With HSE06, we obtain for Tl₂ReCl₆ in Fm3̄m a calculated lowest direct bandgap of 3.04 eV.
With r2SCAN+U, we obtain for FeF4 in P-421m a degree of spin polarisation of a current flowing in the best direction of 0.0 %, a maximum altermagnetic spin splitting of 0.00 eV, an avg. altermagnetic splitting ΔE_avg of 0.000 eV and an altermagnetic (AM) stabilisation energy ΔE = min(E_non-AM) − min(E_AM) of -1.1 meV per magnetic atom.